Computed values

## C8H6Se2 (P2_1/c), cell parameters taken from C8H6S2
optB88-vdW results
calculated smallest direct gap: 2.422 eV

## Ac2O3 (P-3m1)
OFR2 results
calculated smallest direct gap: 3.922 eV

## Al3N2As (Cmc21), +2.25% biaxial strain in the (001) plane
DD-r2SCANH results
calculated smallest direct gap: 3.189 eV

## Mg2SrP2 (I4/mmm), cell parameters taken from BaMg2P2
PBEsol results
calculated smallest direct gap: 1.262 eV

## SbAlCl6 (C2/m)
r2SCAN50 results
calculated smallest direct gap: 7.144 eV

## Bi2Te3 (R-3c)
HSE06 results
calculated smallest direct gap: 1.095 eV
lab value: Bi2Te3 (R-3m): smallest direct gap 0.18 eV

## HP-clinoenstatite MgSiO3, shear strain of +3.6% between the [001] and [010] directions
PBEsol results
calculated smallest direct gap: 4.684 eV
lab value: unstrained MgSiO3 (enstatite, Pbca): band gap 8.8 eV (300 K, normal-incidence specular reflectance)

## wolframite TaInO4 (P2/c)
r2SCAN results
calculated smallest direct gap: 4.401 eV

## TlH2N (P21/m), +1% biaxial strain in the (001) plane
HSE06 results
remark: doubtful: a label or description may not fit the structure that was computed
calculated smallest direct gap: 1.900 eV

## PbCs2Te2 (Ibam)
SCAN+rVV10 results
calculated smallest direct gap: 1.784 eV

## CB4Cl6O (R3m), +1.5% shear strain between [0001] and [11-20]
rev-vdW-DF2 results
calculated smallest direct gap: 4.046 eV

## Mg4ZnSeTe4 (Cm), +1.5% biaxial strain in the (001) plane
PBEsol results
calculated smallest direct gap: 1.901 eV